Calculated properties

According to HISS, an In vacancy near the interface of Al2O3 on In0.5Ga0.5As(110) (2.6 Å into the In0.5Ga0.5As from interface 2, the lower (110) face of In0.5Ga0.5As against Al2O3, at a site bonded to 4 As) (remark: one site in one model; one charge is only metastable; the defect moves or rebonds away from this site; includes a wider rearrangement of the stack; not converged with the cell's size; an unsure charge correction; the same calculation in HSE06 missed its lab check) has a thermodynamic charge-state transition energy (+1/-1) from the valence band top of In₀.₅Ga₀.₅As of -0.06 eV.